Calculated properties

TiCu(11-20) surface [P-6m2], 4.1 Å film by GGA-PBE => density of states within about 0.2 eV of the Fermi energy 1.347 states/eV per atom
ordered W₀.₂₅Mo₀.₇₅(0001) surface [R-3m], 5.5 Å film by GGA-PBEsol => density of states within about 0.2 eV of the Fermi energy 1.109 states/eV per atom
Zr₂Ti₂NbN₅(010) surface [Immm], 6.6 Å film by GGA-PBE => density of states within about 0.2 eV of the Fermi energy 0.357 states/eV per atom
SnSi5C2 [Cm], (010) surface, 7.1 Å film by GGA-PBE => density of states within about 0.2 eV of the Fermi energy 0.212 states/eV per atom
CuSnO₂ [P4mm], atomically thin sheet, 1 layer by LDA (remark: doubtful) => density of states within about 0.2 eV of the Fermi energy 0.221 states/eV per atom
CoNiCu [P3m1], (11-20) surface, 3.7 Å film by GGA-PBEsol => density of states within about 0.2 eV of the Fermi energy 1.322 states/eV per atom, near-EF spin polarization -71.95 %, largest atomic spin magnetic moment 1.894 Bohr magnetons
TiCrP(10-10) surface [P-62m], 16.6 Å film by GGA-PBE (remark: doubtful) => density of states within about 0.2 eV of the Fermi energy 0.712 states/eV per atom
AlB2-type scandium diboride(11-20) surface, 7.8 Å film by GGA-PBE (remark: doubtful) => density of states within about 0.2 eV of the Fermi energy 0.356 states/eV per atom
ordered Zr₀.₅Ti₀.₅Si₂ [F222] by GGA-PBEsol => density of states within about 0.2 eV of the Fermi energy 0.350 states/eV per atom
face-centered cubic nickel(111) surface, 9.9 Å film by GGA-PBEsol => density of states within about 0.2 eV of the Fermi energy 1.666 states/eV per atom, near-EF spin polarization -80.57 %, largest atomic spin magnetic moment 0.681 Bohr magnetons
LuReNiAl(110) surface [F-43m], 4.4 Å film by PBE+rVV10L => density of states within about 0.2 eV of the Fermi energy 0.941 states/eV per atom
AuCuSb(010) surface [Pmm2], 10.5 Å film by GGA-PBEsol => density of states within about 0.2 eV of the Fermi energy 0.351 states/eV per atom